{"compound": "Ga₂TeS", "space_group": "C2/m, #12", "system": "free-standing 2D crystal, 1-layer", "method": "rVV10", "E_form [eV atom⁻¹]": -0.44}
{"compound": "ZrAg₄", "space_group": "Immm, #71", "method": "SCAN+rVV10", "remark": "doubtful: it includes the strain energy of another functional's geometry", "E_form [eV atom⁻¹]": -0.05}
{"compound": "WMo₂CrN₄", "space_group": "P6̄m2, #187", "method": "PBEsol", "E_form [eV atom⁻¹]": -0.57}
{"compound": "ScNiCu", "space_group": "Cmcm", "method": "PET-OMat-S (machine-learned potential)", "E_form [eV atom⁻¹]": -0.38}
{"compound": "CaRuGa₂", "space_group": "R3̄m, #166", "method": "TM", "remark": "doubtful: it includes the strain energy of another functional's geometry", "E_form [eV atom⁻¹]": -0.32}
{"compound": "Cu₂ZnHg₃B₂Se₈", "space_group": "C2, #5", "method": "MACE-MPA-0 (machine-learned potential)", "E_form [eV atom⁻¹]": -0.21}
{"compound": "TeAsCl", "space_group": "P6₃mc, #186", "method": "LDA", "remark": "doubtful: it includes the strain energy of another functional's geometry", "E_form [eV atom⁻¹]": -0.42}
{"compound": "SrHN", "space_group": "Cmcm, #63", "method": "SCAN", "remark": "doubtful: it includes the strain energy of another functional's geometry", "E_form [eV atom⁻¹]": -0.85}